DFT results

Ag15CuGa8B8O32 [I-4] by r2SCANh => formation energy from the elements -1.50 eV per atom
AlSi3As4 [P4_332, no. 212] by hybrid DFT (HSE06) => formation energy from the elements -0.13 eV per atom
Sr2AgP [R-3m, no. 166] by DFT (r2SCAN) => formation energy from the elements -0.77 eV per atom
BaLaAlO4 [Pnma, no. 62] by hybrid DFT (HSE06) => formation energy from the elements -3.19 eV per atom